Computed values

Q: What does PBEsol on r²SCAN geometries give for Si dissolved in Mo1 P1 (P-6m2) (rich limits set by the pure elements or spontaneous vacancies, ignoring other compounds) (remark: the same calculation in r2SCAN missed its lab check)?
A: The Q (V_P mechanism, equilibrium, Mo-rich, from the most stable site) is 3.62 eV and the activation energy for P-vacancy-mediated diffusion at equilibrium under P-rich conditions, referenced to the most stable site is 5.15 eV.